First-principles data

compound; case; theory; remark; result
an isolated pair of neutral B and S atoms; lowest electronic state found, spin-unrestricted; scalar-relativistic r2SCAN; -; "net number of unpaired electrons at 0.07 Å 3; net number of unpaired electrons at 0.1 Å 3; net number of unpaired electrons at 0.125 Å 1; net number of unpaired electrons at 0.15 Å 1; net number of unpaired electrons at 0.2 Å 1; net number of unpaired electrons at 0.25 Å 1"
free pair of neutral gallium and iridium atoms; lowest state identified, spin-unrestricted SCF; scalar-relativistic MP2; unlike r2SCAN's; "net number of unpaired electrons at 1.6 Å 0.00; net number of unpaired electrons at 1.8 Å 0.00"
free pair of neutral palladium and thallium atoms; lowest state identified, spin-unrestricted SCF; scalar-relativistic PBE0; unlike r2SCAN's; net number of unpaired electrons at 0.5 Å 3
free pair of neutral silicon and copper atoms; lowest state identified, spin-unrestricted SCF; scalar-relativistic r2SCAN; -; "net number of unpaired electrons at 0.2 Å 1; net number of unpaired electrons at 0.25 Å 1; net number of unpaired electrons at 0.3 Å 1; net number of unpaired electrons at 0.35 Å 1; net number of unpaired electrons at 0.4 Å 1; net number of unpaired electrons at 0.45 Å 1"
free pair of neutral silicon and zinc atoms; lowest state identified, spin-unrestricted SCF; scalar-relativistic r2SCAN; -; "net number of unpaired electrons at 0.8 Å 2; net number of unpaired electrons at 0.9 Å 2; net number of unpaired electrons at 1 Å 2; net number of unpaired electrons at 1.1 Å 2; net number of unpaired electrons at 1.2 Å 2; net number of unpaired electrons at 1.3 Å 2"
an isolated pair of neutral Ga and Hg atoms; lowest electronic state found, spin-unrestricted; scalar-relativistic r2SCAN; -; "net number of unpaired electrons at 0.8 Å 1; net number of unpaired electrons at 0.9 Å 1; net number of unpaired electrons at 1 Å 3; net number of unpaired electrons at 1.1 Å 3; net number of unpaired electrons at 1.2 Å 3; net number of unpaired electrons at 1.3 Å 1"
free pair of neutral iron and zirconium atoms; lowest state identified, spin-unrestricted SCF; scalar-relativistic r2SCAN; -; "net number of unpaired electrons at 0.25 Å 0.00; net number of unpaired electrons at 0.3 Å 2; net number of unpaired electrons at 0.35 Å 2; net number of unpaired electrons at 0.4 Å 2; net number of unpaired electrons at 0.45 Å 2; net number of unpaired electrons at 0.5 Å 2"
an isolated pair of neutral Ag and Hf atoms; lowest electronic state found, spin-unrestricted; scalar-relativistic LDA; unlike r2SCAN's; "net number of unpaired electrons at 0.7 Å 3; net number of unpaired electrons at 1.8 Å 1; net number of unpaired electrons at 2 Å 1; net number of unpaired electrons at 2.2 Å 1"